With G₀W₀@r2SCAN, we obtain for orthorhombic CdSrSb2O7 (space group Imma, orthorhombic) a computed direct–fundamental quasiparticle gap difference (G₀W₀, electron–hole interaction neglected) of 0.09 eV.
With G₀W₀@r2SCAN, we obtain for trigonal Zr4Sc2O8Se2S (space group P-3m1, trigonal) a computed direct–fundamental quasiparticle gap difference (G₀W₀, electron–hole interaction neglected) of 0.21 eV.
With G₀W₀@r2SCAN, we obtain for LaRhO3 (space group Pnma) a computed direct–fundamental quasiparticle gap difference (G₀W₀, electron–hole interaction neglected) of 0.00 eV.
With G₀W₀@r2SCAN, we obtain for monoclinic NbBaRbO4 (space group P21/c, monoclinic) a computed direct–fundamental quasiparticle gap difference (G₀W₀, electron–hole interaction neglected) of 0.00 eV.
With G₀W₀@r2SCAN, we obtain for orthorhombic VKO3 (space group Pbcm, orthorhombic) a computed direct–fundamental quasiparticle gap difference (G₀W₀, electron–hole interaction neglected) of 0.00 eV.
Calculations on tetragonal ordered Ge0.5Si0.5S2 (space group I-4, tetragonal) with G₀W₀@r2SCAN yield a computed direct–fundamental quasiparticle gap difference (G₀W₀, electron–hole interaction neglected) of 0.22 eV.
Calculations on monoclinic C12H8N4S2 (space group P21/c, monoclinic) with G₀W₀@r2SCAN yield a computed direct–fundamental quasiparticle gap difference (G₀W₀, electron–hole interaction neglected) of 0.19 eV.
With G₀W₀@r2SCAN, we obtain for CsScGeS4 (space group I222) a computed direct–fundamental quasiparticle gap difference (G₀W₀, electron–hole interaction neglected) of 0.00 eV.